Simulation summary

We ran DFT (r2SCAN) on V3Cr5 (space group #229) and found that its density is 7.212 g/cm³, its mean distance to the nearest neighbour is 2.490 Å, its lattice constant a is 5.750 Å and its mean distance from Cr to its 8 nearest neighbours is 2.490 Å.
When Zn on the Mn site (Zn_Mn) in V2MoMn (space group #225) (1-in-8 replacement) is calculated with TM, the density of states within about 0.4 eV of the Fermi level is 0.704 states/eV per atom.
We ran optPBE-vdW on a film, in (110) orientation, of HfTiCu (approximately 11 Å thick, with Au on the outermost Cu sites) and found that its magnetic moment is 0.21 μB per atom.
When LaPd4Se2 (space group P42/mnm) is calculated with TM, the density of states within about 0.4 eV of the Fermi level is 0.494 states/eV per atom.